amorphous SiO2 surface at a coverage of 4.1 OH per nm², O atom (in a molecule with no bond to the surface; bonded to C; accepting 2 H bonds from O) of intact adsorbed acetylacetone (enol), at a coverage of 0.69/nm²; PBEsol ΔSCF on r²SCAN+rVV10 geometries (remark: its lab check passed, but had no case like this; one small patch, and a learned potential made the glass; the surface is metastable, as it has a lower form); O 1s XPS peak position on a binding-energy scale zeroed at the adsorbate-free surface's vacuum level and calibrated with one measured line: 537.69 eV; O 1s chemical shift referenced to the substrate's own O 1s line: -0.47 eV